Simulation summary

TaMn2B4 (space group Immm)
functional: r2SCAN
B_0: 262 GPa

mercury zinc selenide (HgZn₂Se₃) (space group #44)
functional: r2SCAN+rVV10
B_0: 63 GPa

HT-clinoenstatite MgSiO₃
functional: r2SCAN
B_0: 120 GPa
lab value: bulk modulus = 104 GPa (clinoenstatite HP-C2/c, high-pressure phase)

strontium aluminum oxide (Sr₂AlO₄) (space group #139)
functional: r2SCAN
B_0: 126 GPa

HgGa4Sb4Te (space group Cm)
functional: r2SCAN+rVV10
B_0: 52 GPa

Zr5Ge3 (space group P63/mcm)
functional: r2SCAN+rVV10
B_0: 131 GPa

Mn3In2Cl8 (space group C2/m)
functional: r2SCAN
B_0: 16 GPa

K2DyCl5 (space group Pnma)
functional: r2SCAN+rVV10
B_0: 26 GPa

GdTiSbO₆ (space group #149)
functional: r2SCAN+U
B_0: 158 GPa

SrPd5As3 (space group Cmcm)
functional: r2SCAN
B_0: 115 GPa

triclinic NiV₂O₆
functional: r2SCAN
B_0: 113 GPa

mercury cadmium sulfide (HgCd₄S₅) (space group #82)
functional: r2SCAN
B_0: 60 GPa